A Zn atom (bonded to 3 O and 2 H; to 4 O without the defect; 1.73 Å from the defect) at an O vacancy holding two H (charge 0; as two H on metals; the missing O was bonded to 2 Ga and 1 Zn; nearest metals Ga at 1.7 Å, Zn at 1.8 Å, Ga at 2.1 Å, Ga at 3.0 Å and Ga at 3.3 Å) in non-crystalline Ga-Zn oxide of metal composition Ga:Zn = 2:1 was studied in r2SCAN (remark: not checked against measurements; a learned potential made the glass; with the core hole its sign may differ), where its ΔE$_{B}$(Zn 1s, initial state) with respect to the pristine-film Zn average equals 0.36 eV and its Zn 1s binding energy shift in the initial-state approximation, relative to the same atom without the defect equals 0.43 eV.
Within r2SCAN+rVV10, an unsupported (100) nanosheet comprising 6 cationic layers of m-Hf$_{0.5}$Zr$_{0.5}$O$_{2}$ (P21/c) (hafnium planes alternating with zirconium planes, each surface having 1 oxygen atom(s) per 27 Å² cell replaced with 2 fluorine atoms apiece) (remark: the same calculation in HSE06 missed its lab check; the k-mesh can miss a band edge) is found to have an ionisation energy I from bulk E$_{v}$ (mean of top and bottom faces) of 9.04 eV.
An O atom (bonded to 2 Ga and 1 Zn; 2.15 Å from the defect) at interstitial H (charge +1; as a hydroxyl; nearest metals Ga at 2.4 Å, In at 2.6 Å, Ga at 2.7 Å, Zn at 2.9 Å and Ga at 3.2 Å) in a-InGaZnO (In:Ga:Zn = 1:3:2) was studied in r2SCAN (remark: such values missed their lab check; a learned potential made the glass), where its ¹⁷O quadrupole coupling C_Q (eQV_zz/h) equals 5.42 MHz and its EFG asymmetry parameter η equals 0.52.
Within ωB97X-D3(BJ), the transition state of the gas-phase abstraction Cu(P(CH3)3)(acac) + O → Cu(P(CH2)(CH3)2)(acac) + OH (triplet path; acac: acetylacetonate) is found to have a length of the breaking C–H bond of 1.35 Å, a C-H Mayer bond order (breaking bond) of 0.49, a length of the developing oxygen–hydrogen bond of 1.17 Å and a Mayer bond order between the bond-forming O and H atoms of 0.51.
B on Ga's site next to a vacancy of Ga in wurtzite GaN (P63mc) (charge -2, C1 symmetry, local vibrational mode: the 2nd highest of 5 found about its light atoms, in a phonon gap) was studied in HSE06 at r2SCAN's lattice (remark: its lab check passed, but had no case like this; the defect has a further local mode, which wasn't calculated), where its harmonic vibrational frequency equals 478 cm-1.
A Ga atom (bonded to 4 O; 3.32 Å from the defect) at interstitial H (charge -1; as H on metal; nearest metals Ga at 1.5 Å, Ga at 2.5 Å, Ga at 3.0 Å, Ga at 3.1 Å and Ga at 3.3 Å) in non-crystalline In-Ga oxide of metal composition In:Ga = 1:2 was studied in LAK on r2SCAN geometries (remark: such values missed their lab check; a learned potential made the glass; usually not the lowest form at this charge), where its C_Q (e²qQ/h) of ⁷¹Ga equals 20.8 MHz.
An ordered monolayer of the amine C12H27N (R-NH2 → RNH2*, R = dodecyl) on clean hexagonal La$_{2}$O$_{3}$(0001) (surface density 4.99 molecules per nm², 2 in each cell) was studied in optB88-vdW on rev-vdW-DF2 geometries (remark: this kind of calculation missed its lab check; such changes were mostly too negative), where its ΔΦ (vacuum level shift, no band bending) equals -1.42 eV.
An H on metal at an O vacancy holding one H (charge +1) in amorphous In-Ga oxide (In:Ga = 3:1) was studied in r2SCAN (remark: such values missed their lab check, which had only other elements; a learned potential made the glass; some sites aren't minima in HSE06; some sites include a lasting rearrangement of the glass), where its mean abs(C_Q) of ²H over 6 sites coordinated by 1 In and 1 Ga equals 0.066 MHz.
interstitial Ge in Si-rich a-SiN:H (13 at.% H) (charge state 0, averaged over the lowest-energy site in each cell) was studied in r2SCAN (remark: this method missed its lab check; the glass is a bond-switching model), where its distance from Ge to its nearest neighbor equals 1.73 Å.
Within r2SCAN + harmonic transition-state theory, a near-interfacial In DB backed by one O and two P in the HfO$_{2}$/InP(001) heterostructure (In-terminated substrate) (0.9 Å into the InP from interface 2, the lower cation-terminated (001) face of InP against HfO2, total charge 0, reaction: In-H → bare In + H in a nearby bond) (remark: one path at one site in one model; the bonds that change differ from those named; only H's modes are counted; no tunnelling; not checked against measurements) is found to have a forward kinetic isotope effect, k$_{H}$/k$_{D}$, at 125 °C of 1.6 and a forward kinetic isotope effect, k$_{H}$/k$_{D}$, at 400 °C of 1.5.
F on N's site with added H near the interface of Al2O3 on GaN(0001) (0.4 Å into the GaN from interface 1, the Ga face, (0001), of GaN against Al2O3) was studied in r2SCAN (remark: one site in one model; this method missed its lab check), where its O-H bond length, charge state +3 equals 0.974 Å, its harmonic O-H stretch frequency at charge +3 equals 3628 cm-1, its anharmonic ν(O-H), q = +3 equals 3446 cm-1, its harmonic O–²H stretching frequency, charge state +3 equals 2641 cm-1 and its anharmonic O-D LVM wavenumber, q = +3 equals 2544 cm-1.
Within r2SCAN, H interstitial in 3:1:2 (In:Sn:Zn) amorphous In-Sn-Zn oxide (S5 (145-atom structural model)) (remark: a learned potential made the glass; not checked against measurements) is found to have a mean O-site energy relative to the most stable form identified, over all O sites, +1 charge state of 0.88 eV and a SD of the energy over all O sites, q = +1 of 0.38 eV.
The (Zn$_{\mathrm{Ga}}$–Hf$_{\mathrm{Ga}}$) defect complex in β-Ga$_{2}$O$_{3}$ (#12) (net charge 0, at the Ga lattice position having 6 O atoms 1.94 to 2.07 Å away) was studied in r2SCAN (remark: such values missed their lab check), where its O 1s XPS binding energy shift from the pristine host (initial-state approximation, one atom 1.3 Å away from the defect center) equals 0.00 eV, its O 1s XPS binding energy shift from the pristine host (initial-state approximation, one atom 1.6 Å away from the defect center) equals -0.20 eV, its O 1s XPS binding energy shift from the pristine host (initial-state approximation, one atom 2.4 Å away from the defect center) equals -0.37 eV, its O 1s XPS binding energy shift from the pristine host (initial-state approximation, one atom 2.5 Å away from the defect center) equals -0.29 eV, its O 1s XPS binding energy shift from the pristine host (initial-state approximation, one atom 2.6 Å away from the defect center) equals 0.29 eV and its O 1s XPS binding energy shift from the pristine host (initial-state approximation, one atom 2.7 Å away from the defect center) equals 0.00 eV.
Within RPBE//rev-vdW-DF2, the reaction Rh(C2H4)2(acac)* → Rh(CH3C(O)CHC(CH2)O)(C2H4)2* + H* on Rh(211) precovered with 11.2 B per nm² (1.78 nm² cell, acac: acetylacetonate) (remark: it binds differently on the clean surface) is found to have a ΔΔE_TS (covered − clean, each vs. gas phase) of 0.48 eV.
an adlayer of acac on the Al/Ru-terminated RuAl(110) surface (1.01 nm² cell, acac: acetylacetonate) was studied in rev-vdW-DF2 (remark: not checked against measurements), where its mean formation energy per adsorbate at 1.0 per nm², referenced to CH$_{4}$(g), H$_{2}$O(g) and H$_{2}$(g) equals 3.37 eV, its mean formation energy per adsorbate at 2.0 per nm², referenced to CH$_{4}$(g), H$_{2}$O(g) and H$_{2}$(g) equals 3.33 eV, its mean formation energy per adsorbate at 3.0 per nm², referenced to CH$_{4}$(g), H$_{2}$O(g) and H$_{2}$(g) equals 3.58 eV and its mean formation energy per adsorbate at 3.9 per nm², referenced to CH$_{4}$(g), H$_{2}$O(g) and H$_{2}$(g) equals 4.38 eV.
Within PBE0-D3(BJ)/SMD//B3LYP-D4, H$_{3}$PO$_{4}$-assisted hydrolysis of the Si–O bond in Si(CH$_{3}$)F$_{2}$-OSiH$_{3}$ (a low-k organosilicate cluster model) in aqueous solution (with 3 extra explicit water molecules and 1 M etchant, via an associative route) (remark: this method missed its lab check) is found to have a Gibbs free energy of the reactant complex relative to the separated reactants at 25 °C of 24.3 kJ mol⁻¹, an activation free energy from the separated reactants to the first transition state (Si–O bond formation) at 25 °C of 59.1 kJ mol⁻¹, a Gibbs energy change from the separated reactants to the first intermediate (adduct) at 25 °C of 52.0 kJ mol⁻¹, a ΔG(IM2) relative to isolated reactants (adduct, T = 25 °C) of 55.4 kJ mol⁻¹, a ΔG(isolated reactants → TS3) at 25 °C with Si-O bond breaking and H transfer in TS3 of 55.9 kJ mol⁻¹ and a G(product complex) − G(separated reactants) at 25 °C of 29.8 kJ mol⁻¹.
Mn on Ge's site in diamond-cubic Ge (Fd-3m) (neutral, 3 unpaired electrons) was studied in HSE06 (partly with r2SCAN force constants) + T-matrix and Boltzmann transport (remark: the same calculation in r2SCAN missed its lab check; leaves out scattering by the defect's spin or reorientation; from a small supercell, whose images affect the defect strongly), where its defect concentration giving Δκ$_{L}$/κ$_{L}$,0 = −10% at room temperature equals 3.8e+18 cm⁻³ and its defect concentration giving Δκ$_{L}$/κ$_{L}$,0 = −50% at room temperature equals 8e+19 cm⁻³.
HMe-amd on Co/Si-terminated CoSi$_{2}$(110) (HMe-amd: N,N'-dimethylacetamidine) was studied in optB88-vdW//rev-vdW-DF2 (remark: the same calculation in rev-vdW-DF2 missed its lab check), where its adsorption energy (negative values indicate binding) equals -2.00 eV and its ΔE$_{form}$ with CH$_{4}$, NH$_{3}$ and H$_{2}$ gases as the energy reference equals 2.49 eV.
an O vacancy with added H near the interface of SiO$_{2}$ on the polar faces of GaN (depth 1.2 Å in a-SiO$_{2}$ from interface 1 with the Ga face (0001) of GaN) was studied in HSE06 (remark: one site in one model; a metastable level; includes a wider rearrangement of the stack; this method missed its lab check), where its ε(+1/0) − E$_{VBM}$, GaN equals 3.13 eV and its ε(0/-1) − E$_{VBM}$, GaN equals 2.65 eV.
Within HSE06 on r2SCAN geometries, a Ga atom (bonded to 4 O; 3.63 Å from the defect) at an O vacancy holding one H (charge +1; as H on metal; the missing O was bonded to 3 In and 1 Ga; nearest metals Ga at 1.9 Å, In at 2.3 Å, In at 2.6 Å, In at 2.7 Å and Ga at 3.6 Å) in non-crystalline In-Ga oxide of metal composition In:Ga = 1:1 (remark: such values missed their lab check; a learned potential made the glass) is found to have a C_Q (e²qQ/h) of ⁷¹Ga of 12.6 MHz.
Within RPBE, interfacial diffusion of Zn at the Cu(111)/α-Al$_{2}$O$_{3}$(0001) coincidence interface with Al termination (near-coincidence 13:4 cell, rotated through 13.9°, Al$_{2}$O$_{3}$ layer under -4.2% and -4.2% in-plane strain) (remark: the same calculation in r2SCAN missed its lab check; an idealized interface; metastable, as the host can rebuild around the defect; the cell's two interfaces act on each other across the thin layer) is found to have an activation enthalpy of diffusion in the [$\bar{1}$01] direction, including any defect formation enthalpy of 1.32 eV, an activation enthalpy of diffusion in the [1$\bar{2}$1] direction, including any defect formation enthalpy of 1.32 eV, an activation energy difference relative to bulk diffusion, along the easiest direction of -0.32 eV and an E$_{a}$,gb(min) − E$_{a}$,bulk + ΔE$_{seg}$ of -0.87 eV.
The point defect H$_{\mathrm{i}}$ in zinc-blende CdTe (charge +1, atom: Cd with 3 Te at 2.77 Å, 2.4 Å from the defect) was studied in HSE06 ΔSCF on r2SCAN geometries (remark: such values missed their lab check, which had only other elements), where its Cd 3d core-level binding energy shift from the defect-free crystal equals 0.74 eV.
Within RPBE//rev-vdW-DF2, the reaction HfBr$_{4}$(g) + 4/3 Si$_{3}$H$_{8}$(g) → HfSi$_{2}$(s) + 2 SiBr$_{2}$(g) + 16/3 H$_{2}$(g) (remark: this method missed its lab check, putting depositions too far uphill) is found to have an electronic energy change of the reaction, ΔE of 3.39 eV, a thermodynamic driving force as ΔG of reaction at 200 °C, each gas at 1 bar of 0.48 eV, a thermodynamic driving force as ΔG of reaction at 300 °C, each gas at 1 bar of -0.06 eV and a thermodynamic driving force as ΔG of reaction at 400 °C, each gas at 1 bar of -0.61 eV.
An O atom (bonded to 1 In and 3 Zn; 3.00 Å from the defect) at an O vacancy (charge +2; the missing O was bonded to 1 In and 3 Zn; nearest metals Zn at 2.2 Å, In at 2.3 Å, Zn at 2.3 Å, Zn at 2.5 Å and Zn at 3.3 Å) in non-crystalline In-Zn oxide of metal composition In:Zn = 1:5 was studied in r2SCAN (remark: such values missed their lab check; a learned potential made the glass), where its ¹⁷O quadrupole coupling C_Q (eQV_zz/h) equals -2.11 MHz and its EFG asymmetry parameter η equals 0.70.